Simulation summary

Q: What does r2SCAN give for a Ga atom (neighbours O at 1.81, 1.83 and 1.92 Å; H at 1.65 Å; nearest metal Zn at 3.06 Å; 1.65 Å from the defect) at an O vacancy holding two H (charge +2; as one H on metal and a hydroxyl; the missing O was bonded to 1 In, 1 Ga and 2 Zn; nearest metals Ga at 1.9 Å, Zn at 2.1 Å, Zn at 2.5 Å, In at 2.6 Å and Ga at 3.5 Å) in amorphous InGaZnO4 (cooled at 3 K/ps) (remark: such values missed their lab check; a learned potential made the glass; includes a lasting rearrangement of the glass)?
A: The quadrupole interaction constant C_Q of the ⁷¹Ga nucleus is -14.1 MHz and the η$_Q$ is 0.23.